bare W(110) slab, tetrakis(dimethylamido)zirconium adsorbed on a full inhibitor layer of bis(dimethylamino)dimethylsilane (bound by SiMe2(NMe2)2 → SiC4H12N* + C2H6N*; 1.3 per nm²), less one molecule per cell,, 1.48 nm² cell | transition-state theory on optB88-vdW//r2SCAN+rVV10 (remark: not checked against measurements; its electronic state is in doubt; with estimated vibrations) | k_B T² d ln k_des/dT for molecular desorption at 250 °C 2.30 eV | log10 of the rate coefficient for molecular desorption in s⁻¹ at 150 °C -3.4 | log10 of the rate coefficient for molecular desorption in s⁻¹ at 250 °C 1.9 | log10 of the rate coefficient for molecular desorption in s⁻¹ at 350 °C 5.5
amorphous Al2O3 with 7.2 OH per nm², tetrakis(dimethylamido)molybdenum adsorbed on a full inhibitor layer of bis(dimethylamino)dimethylsilane (bound by SiMe2(NMe2)2 + H* → SiC4H12N* + C2H7N; 1.8 per nm²), less one molecule per cell,, 1.11 nm² cell | transition-state theory on optB88-vdW//r2SCAN+rVV10 (remark: not checked against measurements; its electronic state is in doubt; one patch of a glass that a learned potential made; the slab has a lower form; with estimated vibrations) | k_B T² d ln k_des/dT for molecular desorption at 250 °C 1.51 eV | log10 of the rate coefficient for molecular desorption in s⁻¹ at 150 °C 5.1 | log10 of the rate coefficient for molecular desorption in s⁻¹ at 250 °C 8.6 | log10 of the rate coefficient for molecular desorption in s⁻¹ at 350 °C 10.9
OH-terminated amorphous SiO2 (4.1 OH nm⁻²), MoO2Cl2 adsorbed on a full inhibitor layer of acetic acid (bound by AcOH + OH* → C2H3O2* + H2O; 3.4 per nm²), less one molecule per cell,, 1.45 nm² cell | transition-state theory on rev-vdW-DF2//r2SCAN+rVV10 (remark: not checked against measurements; one patch of a glass that a learned potential made; the slab has a lower form; with estimated vibrations) | k_B T² d ln k_des/dT for molecular desorption at 400 °C 0.63 eV | log10 of the rate coefficient for molecular desorption in s⁻¹ at 250 °C 11.6 | log10 of the rate coefficient for molecular desorption in s⁻¹ at 400 °C 12.9
OH-terminated amorphous HfO2 (6.7 OH nm⁻²), dimethylbis(methylcyclopentadienyl)hafnium adsorbed on a full inhibitor layer of butanethiol (bound by BuSH + OH* → C4H9S* + H2O; 3.3 per nm²), less one molecule per cell,, 1.19 nm² cell | transition-state theory on r2SCAN+rVV10 (remark: not checked against measurements; one patch of a glass that a learned potential made; with estimated vibrations) | k_B T² d ln k_des/dT for molecular desorption at 250 °C 0.76 eV | log10 of the attempt frequency for molecular desorption in s⁻¹ at 250 °C 18.4 | log10 of the rate coefficient for molecular desorption in s⁻¹ at 150 °C 9.3 | log10 of the rate coefficient for molecular desorption in s⁻¹ at 250 °C 11.0 | log10 of the rate coefficient for molecular desorption in s⁻¹ at 350 °C 12.2
bare Ru(0001), HfCl4 adsorbed on a full inhibitor layer of trichloro(propyl)silane (bound by Si(nPr)Cl3 → SiC3H7Cl* + 2 Cl*; 1.3 per nm²), less one molecule per cell,, 1.57 nm² cell | transition-state theory on optB88-vdW//r2SCAN+rVV10 (remark: not checked against measurements; with estimated vibrations) | k_B T² d ln k_des/dT for molecular desorption at 250 °C 2.44 eV | log10 of the rate coefficient for molecular desorption in s⁻¹ at 150 °C -11.5 | log10 of the rate coefficient for molecular desorption in s⁻¹ at 250 °C -6.0 | log10 of the rate coefficient for molecular desorption in s⁻¹ at 350 °C -2.2
amorphous Si3N4 with 4.3 NH2 and 4.3 NH per nm², (cyclopentadienyl)tris(dimethylamido)hafnium adsorbed on a full inhibitor layer of trichloro(propyl)silane (bound by Si(nPr)Cl3 + H* → SiC3H7Cl2* + HCl; 2.6 per nm²), 1.16 nm² cell | transition-state theory on r2SCAN+rVV10 (remark: not checked against measurements; one patch of a glass that a learned potential made; the slab has a lower form; with estimated vibrations) | k_B T² d ln k_des/dT for molecular desorption at 250 °C 0.68 eV | log10 of the attempt frequency for molecular desorption in s⁻¹ at 250 °C 19.1 | log10 of the rate coefficient for molecular desorption in s⁻¹ at 150 °C 11.0 | log10 of the rate coefficient for molecular desorption in s⁻¹ at 250 °C 12.6